Calculated properties

Crystal; Space group; System; Functional; Remark; Result
Sr2MoO5; Pnma; (101) surface; band alignment in G0W0 (on r2SCAN's bands); the crystal distorts in a learned potential; "ionisation energy by G0W0 at the most stable face 6.33 eV; electron affinity by G0W0 at the most stable face 2.30 eV"
CaInBr3; Cmcm; (010) surface; band alignment in G0W0 (on r2SCAN's bands); -; "ionisation energy by G0W0 at the most stable face 7.20 eV; electron affinity by G0W0 2.26 eV"
BaLaAlO4; P212121, No. 19; (011) slab; band alignment in G0W0 (on r2SCAN's bands); edges about 0.7 eV deeper on a face of like energy; "ionisation energy by G0W0 at the most stable face 6.35 eV; electron affinity by G0W0 at the most stable face -0.69 eV"
zircon LuVO4; -; (100) slab; band alignment in G0W0 (on r2SCAN's bands); -; "ionisation energy by G0W0 at the most stable face 9.14 eV; electron affinity by G0W0 at the most stable face 4.01 eV"
Lu3SbO7; Cmcm, No. 63; (011) slab; band alignment in G0W0 (on r2SCAN's bands); -; "ionisation energy by G0W0 at the most stable face 7.68 eV; electron affinity by G0W0 2.51 eV"
SrGaAsO; Cmcm, No. 63; (010) slab; band alignment in G0W0 (on r2SCAN's bands); the crystal distorts in a learned potential; "ionisation energy by G0W0 at the most stable face 5.60 eV; electron affinity by G0W0 4.08 eV"
ordered Cd0.2Zn0.8Se0.8S0.2; I-4, No. 82; (312) slab; band alignment in G0W0 (on r2SCAN's bands); -; "ionisation energy by G0W0 at the most stable face 6.94 eV; electron affinity by G0W0 4.30 eV"
BaSeO4; I41/a, No. 88; (001) slab; G₀W₀@r2SCAN, with the vacuum from r2SCAN; -; "ionisation energy by G0W0 at the most stable face 9.01 eV; electron affinity by G0W0 at the most stable face 1.72 eV"
Ba2Ta2O7; Cmcm, No. 63; (010) slab; band alignment in G0W0 (on r2SCAN's bands); -; "ionisation energy by G0W0 at the most stable face 8.49 eV; electron affinity by G0W0 at the most stable face 3.56 eV"
BaSrHfSnO6; F-43m, No. 216; (100) slab; band alignment in G0W0 (on r2SCAN's bands); "from the mean of two faces 1.3 eV apart; the crystal distorts in a learned potential"; "ionisation energy by G0W0 at the most stable face 6.39 eV; electron affinity by G0W0 -0.12 eV"
NdLuO3; Pnma, No. 62; (100) slab; band alignment in G0W0 (on r2SCAN's bands); "about 0.3 eV more on a face of like energy; 4f levels left out"; "ionisation energy by G0W0 at the most stable face 7.18 eV; electron affinity by G0W0 0.27 eV"
Sc2TeO6; P321, No. 150; (03-32) slab; band alignment in G0W0 (on r2SCAN's bands); about 0.4 eV more on a face of like energy; "ionisation energy by G0W0 at the most stable face 8.82 eV; electron affinity by G0W0 at the most stable face 3.03 eV"